DFT results

La3ScZn4 (#123), (110)-oriented surface, 7.4 Å thick layer by hybrid DFT (HSE06) (remark: doubtful: it includes the strain energy of another functional's geometry) -> E_surf 0.85 J m-2
SrRhZnIn (#160), (11-20)-oriented surface, 6.6 Å thick layer by optPBE-vdW (remark: doubtful: it includes the strain energy of another functional's geometry) -> E_surf 0.83 J m-2
PdAgZn2 (Fm-3m), (110) surface, 10.8 Å film by MACE-MPA-0 (machine-learned potential) -> E_surf 0.92 J m-2
BaZn2 (#74), (110)-oriented surface, 8.4 Å thick layer by DFT (r2SCAN) (remark: doubtful: it includes the strain energy of another functional's geometry) -> E_surf 0.64 J m-2
YHOSe (#11), (100)-oriented surface, 10.3 Å thick layer by r2SCAN+D3(BJ) -> E_surf 0.67 J m-2
RuIr2Cu2Al4 (#119), (100)-oriented surface, 4.0 Å thick layer by HSE12s (remark: doubtful: it includes the strain energy of another functional's geometry) -> E_surf 0.78 J m-2
Mg8AuAl2 (#71), (001)-oriented surface, 7.1 Å thick layer by r2SCAN+rVV10 (remark: doubtful: it includes the strain energy of another functional's geometry) -> E_surf 0.93 J m-2
LiTl2GaF6 (#164), (11-20)-oriented surface, 11.7 Å thick layer by DFT (r2SCAN) -> E_surf 0.15 J m-2
IrSbP (#14), (010)-oriented surface, 6.2 Å thick layer by DFT (PBEsol) -> E_surf 1.41 J m-2
MnAuO3 (#11), (100)-oriented surface, 4.4 Å thick layer by HISS (remark: not the ground state; doubtful: it includes the strain energy of another functional's geometry) -> E_surf 0.68 J m-2
Pd7SnP2 (#69), (110)-oriented surface, 7.9 Å thick layer by DFT (r2SCAN) -> E_surf 1.17 J m-2
MgSeO3 (Pnma), (100) surface, 8.8 Å film by MACE-MPA-0 (machine-learned potential) -> E_surf 0.56 J m-2
KCNSe (Pbcm), (010) surface, 6.7 Å film by DFT (r2SCAN) -> E_surf 0.18 J m-2
GeSi3C (R-3m), (11-20) surface, 7.2 Å film by r2SCAN+SOC (remark: doubtful: it includes the strain energy of another functional's geometry) -> E_surf 1.16 J m-2
WPd2 (Immm), (100) surface, 5.5 Å film by PET-OMat-S (machine-learned potential) -> E_surf 2.08 J m-2
Pd4Au3Sn2 (#12), (010)-oriented surface, 6.2 Å thick layer by DFT (PBEsol) -> E_surf 1.25 J m-2
TiCu2 (Cmcm), (100) surface, 15.7 Å film by MS-PBEl (remark: doubtful: it includes the strain energy of another functional's geometry) -> E_surf 2.19 J m-2
AgAlS2 (#166), (11-20)-oriented surface, 12.3 Å thick layer by hybrid DFT (HSE06) (remark: doubtful: it includes the strain energy of another functional's geometry) -> E_surf 0.46 J m-2
Y3Au5 (#189), (10-10)-oriented surface, 18.9 Å thick layer by N12 (remark: doubtful: it includes the strain energy of another functional's geometry) -> E_surf 1.27 J m-2
Hf3AuCu2Zn3 (#189), (10-10)-oriented surface, 12.0 Å thick layer by DFT (LDA) (remark: doubtful: it includes the strain energy of another functional's geometry) -> E_surf 2.51 J m-2
Cu5Si (P-62m), (10-10) surface, 11.4 Å film by hybrid DFT (HSE06) (remark: doubtful: it includes the strain energy of another functional's geometry) -> E_surf 1.40 J m-2
Ti2CoAl (#160), (11-20)-oriented surface, 7.1 Å thick layer by MACE-MPA-0 (machine-learned potential) -> E_surf 1.54 J m-2
Sc4Zr5 (#139), (101)-oriented surface, 8.1 Å thick layer by r2SCAN+D3(BJ)+SOC (remark: doubtful: it includes the strain energy of another functional's geometry) -> E_surf 1.80 J m-2
MgLa2HfO6 (#148), (11-20)-oriented surface, 11.4 Å thick layer by BEEF-vdW (remark: doubtful: it includes the strain energy of another functional's geometry) -> E_surf 1.12 J m-2
Sc4Ni2GaGe4 (#12), (110)-oriented surface, 11.4 Å thick layer by HSE12s (remark: doubtful: it includes the strain energy of another functional's geometry) -> E_surf 1.81 J m-2
AuCuF6 (#14), (010)-oriented surface, 5.5 Å thick layer by DFT (PBEsol) -> E_surf 0.44 J m-2
CsGaBr4 (#62), (100)-oriented surface, 12.2 Å thick layer by DFT (r2SCAN) -> E_surf 0.09 J m-2
Au3SnBi3 (#148), (10-11)-oriented surface, 13.6 Å thick layer by PBEsol+D3(BJ) (remark: doubtful: it includes the strain energy of another functional's geometry) -> E_surf 0.90 J m-2
ferruccite (NaBF4), (100)-oriented surface, 10.2 Å thick layer by DFT (LDA) (remark: doubtful: it includes the strain energy of another functional's geometry) -> E_surf 0.19 J m-2
MgCd2Hg2Se5 (#119), (100)-oriented surface, 4.3 Å thick layer by hybrid DFT (HSE06) (remark: doubtful: it includes the strain energy of another functional's geometry) -> E_surf 0.22 J m-2
RbBi2Br7 (#2), (100)-oriented surface, 14.7 Å thick layer by vdW-DF3-opt1 (remark: doubtful: it includes the strain energy of another functional's geometry) -> E_surf 0.28 J m-2
Nb7Mo (#139), (100)-oriented surface, 11.5 Å thick layer by r2SCAN+D3(BJ)-ATM -> E_surf 2.57 J m-2